ZrSnPtS6 in P3m1, Sb substituting for S (site 2 of 6), 1 in 24; rVV10 (remark: doubtful); total spin moment m_s of the cell: 0.262 μB; largest single-site spin moment (m_max): 0.065 μB
CsAu3S2 in P-3m1, P substituting for S, 1 in 12; HSE; energy of substitution: 1.52 eV
Mg4Pt5Cu(101) surface in P4/mmm, tetragonal, film thickness 11.6 Å; GGA-PBEsol; γ_surf: 1.98 J m⁻²
V2Sn2S5Se3 in Cm, sheet, 2 layers; r²SCAN+D3(BJ); electronic density of states near the Fermi level (within about 0.2 eV): 0.306 states/eV per atom; spin polarisation in the vicinity of the Fermi level: 70.22 %; largest single-site spin moment (m_max): 1.266 μB
Ag3GaBi3S8 in R-3m, rhombohedral, neutral Ga-on-Ag antisite, 30-atom supercell, elemental reference states; GGA-PBEsol; formation energy E_f: -0.97 eV
RbKMgSnTe4 in I222; GGA-PBEsol; longitudinal acoustic velocity (polycrystalline average): 2.636 km/s; transverse elastic wave velocity in the polycrystal: 1.510 km/s; elastic Debye temperature θ_D: 154.3 K
ScSe2(001) surface in C2/m, monoclinic, film thickness 5.2 Å; r²SCAN+rVV10; γ_surf: 0.36 J m⁻²
Ca2RuIr3Si4 in P-4m2, tetragonal, Fe dopant on a Ru site, 1 in every 4 substituted; r²SCAN; energy of substitution: 1.48 eV
FrAsH(010) surface in C2/m, monoclinic, film thickness 11.5 Å; HSE (remark: doubtful: it includes the strain energy of another functional's geometry); γ_surf: 0.30 J m⁻²
HfCuSiAs in P4/nmm, (100) surface, 3.6 Å film; AM05; work function: 4.56 eV
Zr2PtNi3Si4 in P-4m2, tetragonal; vdW-DF2; electronic density of states near the Fermi level (within about 0.4 eV): 0.472 states/eV per atom
Ta2MoSe4Te2 in P3m1, neutral Se vacancy (site 1 of 4), 36-atom cell, from the pure elements; r²SCAN+rVV10 (remark: doubtful: the cells may differ in a second way, such as a distortion that only some of them made, so their differences needn't come from the stated change); formation energy E_f: 2.52 eV
Rb2ScAgF6 in I4/mmm, tetragonal, Br dopant on a F site, 1 in every 18 substituted; HSE (remark: doubtful: it includes the strain energy of another functional's geometry); energy of substitution: 2.75 eV
Ti2InN in R3m, rhombohedral, O dopant on a N site, 1 in every 7 substituted; r²SCAN (remark: doubtful: the average over energy may be far from the value at the Fermi level itself, and can even change the other way); electronic density of states near the Fermi level (within about 0.4 eV): 0.505 states/eV per atom
SrPd2InSn, film, in (100) orientation,, ~9 Å thick, indexed on the ordered crystal's axes, outermost Sn replaced by Pb; HSEsol; computed E_gap: 0.00 eV
Sr2TaN3(001) surface in C2/c, monoclinic, film thickness 12.5 Å; r²SCAN; VBM depth below vacuum: 4.09 eV
CdZnO2 in I-42d, tetragonal, neutral Cd monovacancy, 32-atom supercell, elemental reference states; r²SCAN; formation energy E_f: 4.94 eV
Fe4PtPd2Ni3 in P4mm, tetragonal; HSE; electronic density of states near the Fermi level (within about 0.2 eV): 0.426 states/eV per atom; spin polarisation in the vicinity of the Fermi level: -45.53 %; largest single-site spin moment (m_max): 3.421 μB
CoAl3 in P63/mmc, hexagonal, neutral Co monovacancy, periodic cell with 32 atoms; GGA-PBEsol; electronic density of states near the Fermi level (within about 0.4 eV): 0.280 states/eV per atom
AuCuIn4 in P4/mmm, tetragonal; WC (remark: doubtful: it includes the strain energy of another functional's geometry); formation enthalpy: -0.07 eV/atom
scheelite-type LiBiF4(101) surface, film thickness 4.8 Å; HSE03; computed direct gap E_g,dir: 6.315 eV
TiV5Sn2 in P-4m2, tetragonal, Ge dopant on a Sn site, 1 in every 8 substituted; GGA-PBEsol; energy of substitution: -0.95 eV
stannite-type Cu2CdGeTe4, Ag dopant on a Cu site, 1 in every 8 substituted; r²SCAN; energy of substitution: 0.14 eV
Hf3Cu in P4/mmm, (110) surface, 8.8 Å film; rVV10; computed E_gap: 0.00 eV
AlN in P42/mnm, tetragonal; HSE; unit-cell edge length a: 5.281 Å; c: 3.097 Å
Mg4ZnGa, (110) film, about 12 Å thick, with Si for the outermost Ga; WC (remark: doubtful); electronic density of states near the Fermi level (within about 0.2 eV): 0.352 states/eV per atom
Al8PAs7 in R3, Si substituting for P, 1 in 4; GGA-PBEsol (remark: doubtful: the k-mesh, or the interpolation on it, may be too coarse); total spin moment m_s of the cell: 0.249 μB; largest single-site spin moment (m_max): 0.038 μB
TaV5C6(010) surface in C2/m, monoclinic, film thickness 4.4 Å; HSE (remark: doubtful: it includes the strain energy of another functional's geometry); γ_surf: 3.42 J m⁻²
Hf6RuGa2 in P-62m, Cd substituting for Ga, 1 in 6; HSE12s; electronic density of states near the Fermi level (within about 0.4 eV): 0.835 states/eV per atom
Pt2Au(100) surface in I4/mmm, tetragonal, film thickness 4.2 Å; HSE; computed E_gap: 0.00 eV
Mg3Cd4S6Se in Cm, monoclinic, As dopant on a S site (site 2 of 6), 1 in every 12 substituted; LDA (remark: doubtful: it includes the strain energy of another functional's geometry); energy of substitution: 3.39 eV
Ca2Sc2AlZn7 in P21, middle pair; GGA-PBEsol (remark: doubtful); E_int of the pair (< 0 for attraction): 0.029 eV